Calculated properties

Within HSE06-D3(BJ)//r2SCAN+rVV10, the etch step (*Si)SiF3 + *Si-F → *Si-*Si + SiF4(g) (SiF4 leaving, with a neighbour's F; once the site has reacted with 2 F2) on F-terminated Si(110) (one F per surface Si atom) (periodic slab with a lateral area of 1.25 nm²) (remark: its k-points omit Γ, so the gap may be too wide) is found to have a calculated pre-reaction bandgap of the thin slab with surface states of 2.46 eV, a slab HOMO energy vs. vacuum before the reaction step of -7.43 eV and an energy of the lowest unoccupied state of the initial slab, referenced to vacuum of -4.97 eV.
Within HSE06-D3(BJ)//r2SCAN+rVV10, the etch step (*O)2SiF2 + HCl(g) → (*O)SiClF2 + *OH (HCl breaking the Si-O back bond; once the site has reacted with 1 HF) on α-cristobalite SiO<sub>2</sub>(101) slab terminated with F at an areal density of 4.9 nm⁻² (periodic slab with a lateral area of 1.63 nm²) is found to have a calculated pre-reaction bandgap of the thin slab with surface states of 8.18 eV, a slab HOMO energy vs. vacuum before the reaction step of -10.19 eV, an energy of the lowest unoccupied state of the initial slab, referenced to vacuum of -2.01 eV, a calculated band gap of the thin slab at the transition state, including surface states of 6.90 eV and a calculated bandgap of the thin slab with surface states in the adsorbed-product configuration of 8.07 eV.
The etch step (*N)2SnF2 + HCl(g) → (*N)SnClF2 + *NH (HCl breaking the Sn-N back bond; once the site has reacted with 1 HF; Sn in place of the reacting Si atom; the site also has a dative bond to *NH2) on β-Si<sub>3</sub>N<sub>4</sub>(0001) with NH<sub>2</sub> and NH coverages of 6.0 and 6.0 nm⁻² (periodic slab with a lateral area of 1.50 nm²) was studied in r2SCAN+rVV10, where its calculated pre-reaction bandgap of the thin slab with surface states equals 3.70 eV and its calculated bandgap of the thin slab with surface states in the adsorbed-product configuration equals 2.40 eV.